DFT (LDA) predicts that the (100) surface of Ta2AlO6 in P42/mnm (4.6 Å film) has a WF of 4.29 eV. DFT (LDA) predicts that BaSrAl2Nb2O10 in C2 (remark: doubtful: it includes the strain energy of another functional's geometry) has a ΔE_f of -3.33 eV atom⁻¹. DFT-HSE06 gives the (110) surface of In1 Mg2 Y3 in P4/mmm (8.0 Å film) a computed band gap E_g of 0.00 eV. SOGGA predicts that a (100)-cut slab of F3 H1 Mg1 Rb2 (about 10 Å thick ({100} on the underlying tetragonal axes), with Tl for the outermost Rb) has an E_vac − E_CBM of 2.68 eV. DFT-r2SCAN predicts that LiBaInCl6 in P312 has a ΔE_f of -2.04 eV atom⁻¹. DFT-HSE06 predicts that the (11-20) surface of Cu4 P2 Sc1 in R-3m (5.9 Å film) has a computed band gap E_g of 0.00 eV. DFT (LDA) predicts that the (110) surface of Al1 H6 Li1 Rb2 in Fm-3m (8.4 Å film) (remark: doubtful: it includes the strain energy of another functional's geometry) has a surface energy per unit area of 0.53 J m-2. PET-OMAD-S (machine-learned potential) predicts that S2 Sc3 Se2 in C2/m (remark: without LO-TO splitting) has a top zone-centre optical mode of 315 cm⁻¹. WC predicts that the (110) surface of Fe2 Mo1 Pt3 in P4/mmm (7.6 Å film) has a WF of 4.77 eV. r²SCAN+SOC gives a neutral Ta-on-Ti antisite in Hf2TiTaN in P4/mmm (30-atom cell, from the pure elements) a formation energy of 0.49 eV. DFT-HSE06 predicts that lead on the silver site in Ag1 In1 Mg2 Se4 in Cm (1 in 4) has a computed widest gap in the density of states around E_F of 0.740 eV and a computed HOMO-LUMO gap of 0.000 eV. DFT-PBEsol gives a neutral vacant phosphorus site in B1 P1 Ta2 in P63/mmc (32-atom cell, from the pure elements) a formation energy of 3.80 eV. DFT-HSE06 predicts that Cu1 Mn1 Te3 Y1 in Cmcm has a largest local magnetic moment (spin contribution) of 4.514 μ_B. BEEF-vdW gives manganese on the vanadium site (site 1 of 4) in Mo3 Ti1 V8 in P3m1 (1 in 24) a near-Fermi-level density of states (DOS, window half-width ≈ 0.4 eV) of 0.849 states/eV per atom. DFT-HSE06 predicts that Mg1 Pt2 Sc2 in P4/mbm (remark: doubtful: it includes the strain energy of another functional's geometry) has a ΔE_f of -1.14 eV atom⁻¹. DFT-HSE06 gives the (11-20) surface of C1 K1 N1 O1 in R3m (8.3 Å film) a computed direct gap E_g,dir of 5.559 eV. DFT-r2SCAN gives a neutral Te vacancy (site 9 of 10) in MgCdZn8Te10 in P1 (40-atom cell) a computed widest gap in the density of states around E_F of 1.619 eV and a computed HOMO-LUMO gap of 1.619 eV. DFT-PBEsol predicts that molybdenum on the hafnium site (site 4 of 4) in C1 Hf4 N6 Ti3 in R3m (8.33% Mo) has a near-Fermi-level density of states (DOS, window half-width ≈ 0.4 eV) of 0.344 states/eV per atom. DFT-r2SCAN predicts that Ag2 Au2 K4 S3 Se1 in Imm2 has a hole effective mass (harmonic mean over directions) of 0.252 m_0, a shear modulus (VRH average) of 19.31 GPa, an isotropic Young's modulus in the Voigt–Reuss–Hill (VRH) scheme of 48.63 GPa, an enthalpy of mixing ΔH_mix from the P-6m2 end members K2AgAuS2 and K2AgAuSe2 of 2.908 meV/atom, a VRH Poisson's ratio of 0.259 and a longitudinal sound velocity v_l (polycrystalline) of 3.411 km s⁻¹. DFT-PBEsol gives the (10-10) surface of Sc1 Zn6 Zr2 in P6/mmm (6.4 Å film) a near-Fermi-level density of states (DOS, window half-width ≈ 0.2 eV) of 0.921 states/eV per atom. DD-RSH-CAM predicts that sulfur on the oxygen site (site 1 of 3) in B2 Cu1 O6 Sn1 in P-1 (1 in 18) has a computed HOMO-LUMO gap of 4.561 eV, a net magnetic moment of the simulation cell (spin only) of 3 μ_B and a largest local magnetic moment (spin contribution) of 0.906 μ_B. rev-vdW-DF2 gives a neutral vacant germanium site (site 2 of 4) in Ge7 Sn1 in P-4m2 (32-atom cell, Ge-rich) (remark: doubtful: it includes the strain energy of another functional's geometry) a formation energy of 0.89 eV. r²SCAN+SOC predicts that the (100) surface of LaIrPdGa2 in P4/nmm (4.3 Å film) has a computed band gap E_g of 0.00 eV. DFT-r2SCAN gives gallium on the germanium site in Ge2 N4 Si1 in I41/amd (1 in 8) (remark: doubtful: the moment doesn't fit the electron count, so bands are partly filled on this k-mesh) a net magnetic moment of the simulation cell (spin only) of 0.518 μ_B and a largest local magnetic moment (spin contribution) of 0.064 μ_B.